First-principles data

CoAl [P6̄m2, #187] by MACE-MPA-0 (machine-learned potential) -> average volume per atom 12 A^3/atom
CSi3 [P-4m2], neutral Si vacancy (next to 4 Si), 32-atom cell by PBE+D3 -> electronic DOS in a window of about ±0.4 eV centered on the Fermi energy 0.101 states/eV per atom
GeSi4 [C2/m], (100) surface, 11.3 Å film, hydrogen-capped by DFT-PBE -> EA 3.6 eV
WSiC₂ [P3m1, #156], (112̄0) face, 4.6 Å slab by PET-OMat-S (machine-learned potential) -> surface formation energy 2.0 J m-2